CuAl2-type Ta2Ni [I4/mcm]
functional: PET-OMat-S (machine-learned potential)
enthalpy of formation: -0.2 eV atom⁻¹

RuPt2Ni3Si3 [Amm2]
functional: PBE
remark: doubtful: it includes the strain energy of another functional's geometry
enthalpy of formation: -0.6 eV atom⁻¹

GeSiS2Se2 [C2], C2 atomic arrangement with 50% mixed pairs
functional: optB88-vdW
remark: doubtful: it includes the strain energy of another functional's geometry
enthalpy of formation: -0.4 eV atom⁻¹

YScN2 [P4/mmm]
functional: WC
enthalpy of formation: -2.1 eV atom⁻¹